DFT results

PET-OMat-S (machine-learned potential) predicts that Pd5Ni4 in C2/m (remark: without LO-TO splitting) has a highest Γ-point phonon frequency of 230 cm^-1.